According to HSE06@PBE, the (110) surface of cubic K3Sb in Fm-3m (5.9 Å film) has a theoretical smallest direct gap of 0.582 eV. When K3Sb (cubic, Fm-3m) is measured, the band gap is 1.4 eV (p-type). At the PET-OMat-S (machine-learned potential) level, tetragonal Co3V(1 0 0) surface in I4/mmm (thickness t = 5.2 Å) shows a surface energy of 2.85 J/m². According to LDA, the (110) surface of Nb2CN in P4/mmm (8.8 Å film) has a density of states within about 0.2 eV of the Fermi level of 0.510 states/eV per atom. According to PBEsol, Hf substituting for Nb in a sheet of NbSe2Br2 (1 in 6) has a lattice constant a of 6.605 Å, a lattice constant b of 11.73 Å, a height between the outermost atoms of 4.348 Å, a mean distance from the doped site to its 9 nearest neighbours of 2.782 Å and a change in area per atom of 1.403 %. According to r2SCAN, KTiPBr2 in P-6m2 has a lattice constant a of 4.194 Å and a lattice constant c of 9.347 Å. At the r2SCAN level, a neutral Si vacancy (next to 3 Mo, 2 Nb and 9 Si) in Nb2MoSi6 in C222 (36-atom cell) shows a density of states within about 0.4 eV of the Fermi level of 0.331 states/eV per atom. At the LDA level, Bi at the Ir position in 1T-iridium ditelluride (1 in 9) shows a density of states within about 0.4 eV of the Fermi level of 0.433 states/eV per atom. At the PET-OMat-S+D3(BJ) (machine-learned potential) level, monoclinic PtSnTiSe6 in Cm shows a shear modulus (Hill average) of 23.97 GPa and a Young's modulus (Hill average) of 61.15 GPa.